Simulation summary

We ran r²SCAN on In3Ga2NiLu3 [P-62m, #189] and found that its crystal density is 9.605 g/cc, its average distance from each atom to its closest neighbor is 2.782 Å, its length of lattice vector a is 7.077 Å, its lattice parameter c is 4.254 Å and its mean In–neighbor distance (12 nearest neighbors) is 3.052 Å.

When Ga3Ni3Zr2Hf [Amm2, #38] is calculated with r²SCAN, the crystal density is 8.947 g/cc, the average distance from each atom to its closest neighbor is 2.560 Å, the length of lattice vector a is 3.418 Å, the b-axis length is 11.82 Å, the lattice parameter c is 6.855 Å and the mean Hf–neighbor distance (11 nearest neighbors) is 2.822 Å.